DFT results

Compound, Space group, System, Method, E_vac − E_F [eV]
ZrY2N3 (10-12) surface, "P-3m1, trigonal", -, DFT-r2SCAN, 1.74
Y2Ge2SCl (001) surface, "P4/nmm, tetragonal", -, r2SCAN+rVV10, 3.12
Sc2Os, I4/mcm, (312) surface, DFT-r2SCAN, 3.61
Nb2SnInS4 (0001) surface, "P-3m1, trigonal", -, r2SCAN+rVV10, 6.13
YbNiRhAs2, P4/nmm, "(112) surface, no spin", DFT-r2SCAN, 4.20
AlFe2Si (110) surface, "Fm-3m, cubic", -, DFT-r2SCAN, 4.64
Al2PdRh (100) surface, "Pmma, orthorhombic", -, DFT-r2SCAN, 4.87
Os10Ta3Zr2Sc5 (123) surface, "C2/m, monoclinic", -, DFT-r2SCAN, 4.40
VTi3LaN5 (001) surface, "Pmmn, orthorhombic", -, DFT-PBEsol, 1.70
Ti12N13, P-3m1, (0001) surface, r2SCAN+rVV10, 6.91
Hf3N (10-14) surface, "R-3m, rhombohedral", -, DFT-r2SCAN, 4.17
OsWNb3 (11-20) surface, "R-3m, rhombohedral", -, DFT-r2SCAN, 4.50
AlZr3Ge2Si3 (130) surface, "Cmcm, orthorhombic", -, DFT-r2SCAN, 4.06
AcNi2B2, I4/mmm, "(103) surface, no spin", DFT-PBEsol, 3.54
ScZr2N2, R-3m, (01-15) surface, DFT-r2SCAN, 3.10
AlCo3Sc2 (10-12) surface, "P63/mmc, hexagonal", -, DFT-r2SCAN, 3.35